Computed values

Calculations on interstitial C near the interface of amorphous HfO2 on amorphous In3GaZn2O8 (0.9 Å into the amorphous In3GaZn2O8 from interface 2, bonded to 3 O at charge +4, bonded to 1 In + 2 O at charge +2) with HSE06 (remark: one site in one model; shallow levels aren't counted; includes a wider rearrangement of the stack; its depth differs with its charge) yield a q for E_VBM ≤ EF ≤ E_CBM in a-In3GaZn2O8 of 4 e.